Crystal; Space group; Method; Calculated smallest direct gap [eV]; measured
3C-SiC; F-43m; PBE0@PBE; 6.415; smallest direct gap = 6.0 eV (3C, 298 K)